First-principles data

rearranged form of amorphous HfO2 with F, then modified (O replaced by 2 F: 1.7 per nm²), recoil ejection of HfF from the surface, outward normal recoil direction for the entire HfF unit, held by 1 Hf-O and 6 Hf-F bonds to the surface, Hf 1.76 Å below the uppermost atom, 1.19 nm² slab at 0 K
functional: RPBE on r2SCAN geometries
remark: not checked against measurements; a learned potential made the glass
energy to remove a neutral HfF fragment to infinity without any relaxation: 18.92 eV